DFT results

crystal	space group	method	result
yttrium tribromide	R-3	HSE06	computed minimum vertical gap between the valence and conduction bands 5.22 eV; computed band gap in the presence of spin-orbit coupling 4.83 eV; computed lowest direct energy gap with spin–orbit effects 5.14 eV
NaTlPbCl6	P-31c	r2SCAN + spin-orbit coupling	spin-orbit-induced spin splitting in the valence band 0.00 meV; valence-band spin-splitting coefficient α 0.00 eV Å; spin-orbit-induced spin splitting in the conduction band 0.00 meV; conduction band spin splitting parameter αc 0.00 eV Å
NaPdH3	Pm-3m	r2SCAN	R(450 nm) 77 %; R(550 nm) 73 %; R(633 nm) 58 %; R(650 nm) 56 %
Rb4Y3InO8	R-3m	r2SCAN shifted to the HSE06 gap	static refractive index n(0) 1.85; optical dielectric constant 3.41; refractive index at 589 nm 1.88; long-wavelength birefringence 0.064; double refraction for 589 nm light 0.069; Abbe's number 37
La5Ga2P	Pnma	r2SCAN	average Bader charge of La 1.07 e; average Bader charge of Ga -1.72 e; average Bader charge of P -1.93 e
Au3Ga2Sn	Pmma	r2SCAN	C_abs/V of a small sphere in water (400–700 nm) 13 μm²/μm³; C_abs/V of a small sphere in water (700–1350 nm) 3.0 μm²/μm³
ScCo2Ni4	I4/mmm	r2SCAN	interband imaginary permittivity ε″ at 3 eV 16; interband imaginary permittivity ε″ at 5 eV 6.4
Li4MnF7	P-1	HSE06	largest unsigned sphere-projected magnetic moment among manganese sites 3.28 μ_B